First-principles data

Within HSE06, a neutral Zn antisite on the Si site (Zn_Si) (5-fold site) in Ca1 Si3 Zn4 (P4/mmm, tetragonal) (32-site supercell) is found to have a density of states N(E) averaged over approximately EF ± 0.4 eV of 0.181 states/eV per atom. Within LDA, the (110) facet of Au2 Sn1 (I4/mmm, tetragonal) (film 13.1 angstroms in thickness) is found to have a workfunction of 4.71 eV. Sb at the Cd position (Sb_Cd) in hexagonal lithium cadmium borate (1 out of 6) was studied in r2SCAN (remark: doubtful), where its ΔE_sub equals 3.04 eV. Within PBEsol, the neutral W vacancy (V_W) in WB₄ (tungsten tetraboride) (P6₃/mmc, hexagonal) (40-site supercell) is found to have a density of states N(E) averaged over approximately EF ± 0.4 eV of 0.212 states/eV per atom. Hf1 Mo1 Pt4 Si6 (Pm, monoclinic) was studied in HSE06, where its density of states N(E) averaged over approximately EF ± 0.4 eV equals 0.219 states/eV per atom. Within r2SCAN, the (110) facet of As1 La1 P1 (P2₁/c, monoclinic) (film 10.1 angstroms in thickness) is found to have a surface energy σ of 1.06 J/m². Within PBEsol, F6 In1 Mo1 Zn1 (P312, trigonal) is found to have a CBM effective mass of 0.91 mₑ. Ca3 Ga3 Ge2 Rh1 (P6̄2m, hexagonal) was studied in PET-OMAD-S (machine-learned potential), where its Voigt–Reuss–Hill shear modulus equals 45.14 GPa, its Young's modulus (Voigt–Reuss–Hill average) equals 111.0 GPa, its single-crystal elastic constant C11 equals 112.1 GPa, its single-crystal elastic constant C12 equals 32.37 GPa, its single-crystal elastic constant C13 equals 51.26 GPa and its single-crystal elastic constant C33 equals 127.5 GPa. Pb at the Al position (Pb_Al) in Al1 As5 Ga5 Sb1 (Pm, monoclinic) (1 out of 4) was studied in r2SCAN+rVV10, where its ΔE_sub equals 2.08 eV. K1 Li1 Te1 (P4/nmm, tetragonal) was studied in r2SCAN, where its single-crystal elastic constant C44 equals 10.67 GPa, its VRH Poisson's ratio equals 0.247, its aggregate compressional wave velocity VP equals 3.452 km s⁻¹, its polycrystalline shear wave velocity equals 2.001 km s⁻¹ and its Debye temperature from elastic constants equals 212.7 K. La2Ni3AuAs4 (P-4m2) was studied in OFR2, where its density of states N(E) averaged over approximately EF ± 0.4 eV equals 0.462 states/eV per atom. Within PBEsol, Cs1 Fe2 P1 Sb1 (Cmcm, orthorhombic) is found to have a ρ of 5.902 g/cm^3, a nearest-neighbor distance averaged over all atoms of 2.533 Å, an a-axis length of 5.440 Å, a length of lattice vector b of 15.55 Å, a cell length c of 5.287 Å and a mean interatomic distance between phosphorus and its 4 nearest neighbouring atoms of 2.192 Å. A neutral Fe vacancy in NaFeGe2O6 (C2/c) (40-atom cell, from the pure elements) was studied in HSE06 (remark: not the ground state; doubtful: it includes the strain energy of another functional's geometry), where its ΔEf equals 10.21 eV. Br at the I position (Br_I) (5-fold site) in Cs3 I6 La1 (P4₂/m, tetragonal) (1 out of 24) was studied in vdW-DF3-opt2 (remark: doubtful: it includes the strain energy of another functional's geometry), where its ΔE_sub equals -0.44 eV. The (010) facet of Fe7 Mn1 (Cmmm, orthorhombic) (film 9.8 angstroms in thickness) was studied in MEAM (force field), where its surface energy σ equals 2.25 J/m². Ag at the Rh position (Ag_Rh) (next to 12 Nb and 2 Rh) in Nb13 Rh3 (Amm2, orthorhombic) (1 out of 6) was studied in HSE06, where its ΔE_sub equals 2.05 eV. The (112̄0) facet of Ca₂NCl (calcium nitride chloride) (P6₃/mmc, hexagonal) (film 9.0 angstroms in thickness) was studied in MACE-MPA-0 (machine-learned potential), where its surface energy σ equals 0.88 J/m². Sb at the Te position (Sb_Te) (site 4 of 6) in Cd6 Hg1 Se1 Te6 (R3m, rhombohedral) (1 out of 18) was studied in LDA (remark: doubtful), where its total spin moment ms of the cell equals 0.002 μB and its largest on-site spin moment equals 0.000 μB. A 2D sheet of Co1 I3 (R3̄, rhombohedral) (number of layers: 2) was studied in r2SCAN+rVV10, where its directionally averaged hole effective mass (harmonic mean) equals 0.668 mₑ. Within SOGGA11, a neutral Y vacancy (next to 3 Se and 3 Te) in Y8SbTe4Se3 (R-3m) (32-atom cell) is found to have a density of states N(E) averaged over approximately EF ± 0.4 eV of 0.443 states/eV per atom. Within HSE06, neutral O at an interstitial site (Oᵢ) in Ir7 Pt1 (Fm3̄m, cubic) (32-site supercell) is found to have a density of states N(E) averaged over approximately EF ± 0.4 eV of 0.790 states/eV per atom. Co1 Ni2 Pd1 (R3m, rhombohedral) was studied in PBEsol+DMFT, where its largest screened d-shell local moment in the paramagnetic phase equals 1.190 μB, its largest instantaneous d-shell moment m_inst equals 1.756 μB and its m*/m_band equals 2.584. Within PBEsol, Ag3 Cu7 (R3̄m, rhombohedral) is found to have a bulk modulus B0 of 146 GPa. Within HSE06, Cd2 Mg2 S1 Te3 (Cm, monoclinic) is found to have a calculated Eg (direct) of 2.050 eV. Ga5 Na1 S9 (P1, triclinic) (middle dopant pair) was studied in r2SCAN, where its pairwise interaction energy ΔE_int (positive = repulsive) equals 0.310 eV. Within PBEsol, Pt substituting for Li in LiNb3O8 (Cmcm) (1 in 4) is found to have an a-axis length of 3.826 Å, a length of lattice vector b of 20.72 Å, a cell length c of 8.690 Å, a mean distance between the dopant and its 3 nearest neighbours of 1.962 Å and an atomic volume change ΔΩ/Ω0 of -0.656 %. Within r2SCAN, In1 N3 Sc2 (P2/m, monoclinic) is found to have an a-axis length of 5.585 Å, a length of lattice vector b of 3.221 Å and a cell length c of 7.878 Å. La4N2O3 (C2/m) was studied in SevenNet-0+D3(BJ) (machine-learned potential), where its formation energy per atom equals -2.53 eV per atom. Within HSE06, Pb at the Si position (Pb_Si) (site 2 of 4) in P4 Ru1 Si4 (P1, triclinic) (1 out of 16) (remark: doubtful: it includes the strain energy of another functional's geometry) is found to have a ΔE_sub of 1.89 eV. Cr2 Fe1 Mo1 Ta2 (C2/m, monoclinic) was studied in LDA, where its density of states N(E) averaged over approximately EF ± 0.4 eV equals 1.240 states/eV per atom, its spin polarisation of the electronic states near the Fermi level equals 5.63 % and its largest on-site spin moment equals 0.988 μB. Within r2SCAN, Ca2 Cu1 Ge2 (C2/m, monoclinic) is found to have an atomic volume of 21.2 Å^3/atom. The (010) facet of ordered Cs₀.₄Li₀.₆I (C2/m, monoclinic) (film 9.3 angstroms in thickness) was studied in LDA (remark: doubtful: it includes the strain energy of another functional's geometry), where its surface energy σ equals 0.22 J/m².